Calculated properties

The neutral silver vacancy (VAg) (12-fold site) in trigonal Ag4 Ge2 Sc3 [P31m, No. 157] (vs. pure elements, 27 atoms/cell) was studied in HSE06 (remark: doubtful: it includes the strain energy of another functional's geometry), where its defect formation energy equals 0.3 eV.
Within PET-MAD-S 1.6 (machine-learned potential), the (101) face of tetragonal Mg5 Y1 [P4/mmm, No. 123] (13.3 Å thick layer) is found to have a γ$_{surf}$ of 0.9 J/m^2.
Chlorine on the selenium site (ClSe) (site 3 of 3) in hexagonal ordered TaSe$_{1.5}$Te$_{0.5}$ [P$\bar{6}$m2, No. 187] (substitution level 1/18) was studied in rev-vdW-DF2, where its ΔE$_{sub}$ equals -0.8 eV.
The (001) face of tetragonal Ag1 S2 Y1 [P$\bar{4}$2$_1$m, No. 113] (16.3 Å thick layer) was studied in optB86b-vdW, where its electron affinity (EA) equals 3.8 eV.